{"compound": "hydrogenated amorphous silicon, with 10% H (modelled as H12Si108)", "system": "reaction Si-Si + CH3OH → Si-OCH3 + H-Si of one molecule with one Si-Si bond, at one 2.47 Å bond picked for a low transition state, with the attacked Si bonded to 4 Si, and the leaving Si to 4 Si at angles of 102°, 104° and 135° to the bond", "method": "r2SCAN+rVV10", "remark": "this method missed its lab check on reaction energies; a learned potential made the glass; some cells of the glass have a lower form", "energy of the product minus that of the free molecule plus the empty glass [eV]": -0.27}